formula & system & method & remark & shortest bond length Si-Si [Å] & longest bond length Si-Si [Å] & bond length Si-Ta (to the adsorbate) [Å] \\
\hline
adsorbate-free Si(100) with buckled Si-Si dimers in a p(2×2) arrangement & surface Si atom (bonded to 3 Si, and to Ta of the adsorbate; 0.2 Å below the adsorbate-free surface's top heavy atom) beside reacted Ta(NMe2)5 (split into C6H18N3Ta (on Si) and 2 × C2H6N (on Si)), adsorbed at a surface density of 0.85 × 10¹⁴ per cm² & r²SCAN+rVV10 & other products may be lower & 2.37 & 2.45 & 2.65 \\